Simulation summary

formula; space group; system; functional; result
Ca6As2Se3; C2/m; -; r2SCAN+rVV10; formation energy -1.8 eV/atom
Sn1 Ta3; No. 223; gap: HSE06; PBEsol, with independent particles; "absorber thickness for OD = 3 at λ = 193 nm 48 nm; thin-film refractive index (n) at λ = 193 nm 1.77; film extinction coefficient at 193 nm 2.23"